The (112̄0) surface plane of AlTlPAs (No. 156) (slab thickness = 8.2 Å) was studied in DFT (PBE), where its E_vac − E_CBM equals 4.1 eV. Within PBE+D3(BJ), a Te_{Br} center (next to 2 Cd) in MgCdBr₂I₂ (No. 25) (doped with 25% tellurium) is found to have a lattice parameter a of 4.177 angstrom, a lattice parameter b of 4.307 angstrom, a c-axis lattice parameter of 12.09 angstrom, an average bond length at the dopant site (2 nearest neighbors) of 2.771 angstrom and a relative variation of the volume per atom of 1.341 %. A 2D sheet of rhombohedral CrCl₃ (1 ML) was studied in DFT (LDA), where its E_vac − E_CBM equals 5.0 eV. Within DFT (PBEsol), the (111) surface plane of RuGe₂ (ruthenium germanide) (No. 225) (slab thickness = 6.8 Å) is found to have an E_vac − EF of 4.7 eV.